1. Sr<sub>2</sub>GeS<sub>4</sub> in P2<sub>1</sub>/m: r²SCAN net magnetization 0.00 Bohr magnetons per atom
2. SnTe<sub>5</sub>(10-2) in P2/m: r²SCAN surface formation energy 0.13 J m-2
3. lead molybdenum sulfide Chevrel phase: r²SCAN signed spin polarisation of the current (majority +, minority −) -18 %, minimum plasma frequency over all directions 1.15 eV, largest principal value of the plasma frequency tensor 1.49 eV, resistivity–MFP product 48.3 10⁻¹⁶ Ω m², (ρλ)_min (best transport axis) 38.9 10⁻¹⁶ Ω m², highest ρλ among the transport axes 55.0 10⁻¹⁶ Ω m²
4. HgKSbS<sub>3</sub> in C2/c: HSE theoretical electronic band gap 2.69 eV